tantalum(IV) sulfide in R-3m, niobium-for-tantalum substitution, on 1 of 8 sublattice sites
functional: r2SCAN+D3(BJ)
a: 3.364 angstrom
lattice parameter c: 36.01 angstrom
average of the 6 shortest interatomic distances from the doping site: 2.478 angstrom
relative change in volume per atom: 0.005 %

Sr2SnSb2 in P4/mbm, (100) face, 16.4 Å thin film
functional: HSEsol+SOC
remark: doubtful
WF: 3.14 eV

ScMoO2 in R-3m
functional: rMS-RPBEl
near-Fermi-level density of states (DOS, window half-width ≈ 0.2 eV): 0.458 states/eV per atom
average v_F: 4.893 10⁵ m/s

CoPtNi2 in I4/mmm, (100) surface, 3.6 Å film
functional: DFT (PBEsol)
near-Fermi-level density of states (DOS, window half-width ≈ 0.2 eV): 1.493 states/eV per atom
spin polarisation of the electronic states near the Fermi level: -69.01 %
maximum spin magnetic moment on a single atom: 2.028 Bohr magnetons

La4Cs4SeS3Te4 in R3m
functional: PET-OMAD-S (machine-learned potential)
Debye temperature (elastic): 171.2 K

Ti8Al3 in C2/m
functional: DFT (r2SCAN)
a: 9.374 angstrom
cell length b: 3.914 angstrom
lattice parameter c: 10.24 angstrom

AgAl5Se8 in P-42m
functional: DFT (r2SCAN)
reciprocal of the direction-averaged inverse hole effective mass: 0.933 mₑ
Hill-averaged shear modulus G_H: 19.55 GPa
Hill-averaged Young's modulus: 50.23 GPa
elastic stiffness coefficient c11: 65.06 GPa
elastic stiffness coefficient c12: 41.46 GPa
elastic stiffness coefficient c13: 25.14 GPa

ZrPdSn in Pnma
functional: MACE-MPA-0 (machine-learned potential)
remark: doubtful: it relaxed to a cell whose proportions differ from the given one's by over 8%; without LO-TO splitting
highest Γ-point phonon frequency: 206 cm^-1

SrFeCoSi2 in I-4m2, (100) face, 11.9 Å thin film
functional: DFT (r2SCAN)
remark: doubtful
surface formation energy: 1.40 J/m²

Cs5CuSb2 in R-3m, (11-20) face, 15.9 Å thin film
functional: HSE03
VBM depth below vacuum: 2.16 eV

MgTaPt2 in P4/mmm, (110) face, 12.1 Å thin film
functional: MACE-MPA-0 (machine-learned potential)
surface formation energy: 1.69 J/m²

ordered InAs0.4Sb0.6 in Cm
functional: PET-MAD-S 1.6+D3(BJ) (machine-learned potential)
Hill-averaged shear modulus G_H: 21.81 GPa
Hill-averaged Young's modulus: 57.00 GPa
Poisson's ratio (Hill): 0.307
Vickers hardness predicted by an empirical model: 3.294 GPa
v_L (polycrystal): 3.700 km/s
v_t (polycrystal): 1.954 km/s

Ga6P3AsSb2 in P3m1, neutral Sb vacancy (site 2 of 2), 36-atom cell
functional: revM11
remark: doubtful: the moment doesn't fit the electron count, so bands are partly filled on this k-mesh
net spin magnetic moment per cell: 1.5 Bohr magnetons
maximum spin magnetic moment on a single atom: 0.132 Bohr magnetons

Sc6Au5Ag in Cmmm, (010) face, 14.3 Å thin film
functional: SevenNet-0 (machine-learned potential)
surface formation energy: 0.78 J/m²

ordered Sn0.3125Ge0.3125Si0.375 in P1, lead-for-tin substitution (site 1 of 5), on 1 of 10 sublattice sites
functional: DFT (r2SCAN)
calculated E_gap (HOMO-LUMO): 0.000 eV

TiMoS3Se in R3m, neutral oxygen at an interstitial site, 24-atom supercell
functional: rev-vdW-DF2
near-Fermi-level density of states (DOS, window half-width ≈ 0.4 eV): 0.209 states/eV per atom

VTeI in P21/m, 2D sheet, layer count 1
functional: HSEsol
calculated electronic band gap: 1.07 eV

FeNi7 in I4/mmm
functional: DFT (PBEsol)
near-Fermi-level density of states (DOS, window half-width ≈ 0.4 eV): 1.160 states/eV per atom
maximum spin magnetic moment on a single atom: 2.804 Bohr magnetons

Pd2TeSeI4 in Pm
functional: PBEsol+DMFT
largest local d moment surviving at long times in the paramagnet: 0.021 Bohr magnetons
maximum equal-time d-shell moment: 0.757 Bohr magnetons
effective mass enhancement: 1.015

Al4CN2O in I-42m, neutral oxygen monovacancy, 40-atom supercell
functional: hybrid DFT (HSE06)
calculated maximum bandgap in the neighbourhood of the Fermi energy: 2.622 eV
calculated E_gap (HOMO-LUMO): 2.622 eV

MgHf2In3 in P4/mmm, (110) face, 8.8 Å thin film
functional: DFT (PBEsol)
surface formation energy: 1.19 J/m²

MgCdSTe in I212121
functional: hybrid DFT (HSE06)
calculated maximum bandgap in the neighbourhood of the Fermi energy: 2.076 eV
calculated E_gap (HOMO-LUMO): 2.076 eV

FeAl6 in Cmcm, zinc-for-aluminum substitution (site 2 of 3), on 1 of 24 sublattice sites
functional: DFT (LDA)
remark: doubtful: it includes the strain energy of another functional's geometry
energy of substitution: -0.07 eV

La2Au3 in I4/mmm, indium-for-gold substitution (next to 6 Au and 8 La), on 1 of 15 sublattice sites
functional: DFT (PBEsol)
near-Fermi-level density of states (DOS, window half-width ≈ 0.4 eV): 0.606 states/eV per atom